Computed values

## AgPb(110) surface (space group Pm-3m), 10.3 Å thick film
DFT (r2SCAN) results
remark: doubtful: it includes the strain energy of another functional's geometry
surface energy: 0.5 J/m2

## ScTe2Sb3Se (space group R3m), (11-20) surface, 10.4 Å film
r2SCAN+D3(BJ)-ATM results
remark: doubtful: it includes the strain energy of another functional's geometry
surface energy: 0.3 J/m2